[r2SCAN] ZnPd5Sc2 (Pbam): average volume per atom = 15.5 Å³ per atom
[r2SCAN] GaRuMg2 (P63/mmc): average volume per atom = 17.5 Å³ per atom
[r2SCAN+rVV10] C10H18Cl4CoN2O2 (P-1): average volume per atom = 10.5 Å³ per atom
[r2SCAN+rVV10] CuPb2O2BrCl (Cm): average volume per atom = 20.1 Å³ per atom
[r2SCAN] CoMnTi2 (Fm-3m): average volume per atom = 12.9 Å³ per atom
[r2SCAN] Zr3MoRh2 (P4/mmm): average volume per atom = 17.9 Å³ per atom
[r2SCAN] MgTm2Ge2 (P4/mbm): average volume per atom = 21.3 Å³ per atom
[r2SCAN+rVV10] Y6SbAs2Te3 (C2/m): average volume per atom = 27.6 Å³ per atom
[r2SCAN] CoSbS2 (R-3m): average volume per atom = 18.9 Å³ per atom
[r2SCAN] Ta8B11 (Imm2): average volume per atom = 10.4 Å³ per atom
[r2SCAN] ZnAg2Ca (Pnma): average volume per atom = 20.4 Å³ per atom
[r2SCAN] AlAgCa (Imma): average volume per atom = 21.1 Å³ per atom